Computed values

We ran a search for hops corrected in HSE06 (with a learned potential, which alone relaxed some or all structures) on NiSr2F6 (space group P-3) (ion: F, by: vacancy, directions: 1) and found that its F vacancy migration barrier along the lowest-energy path (HSE06) is 0.11 eV.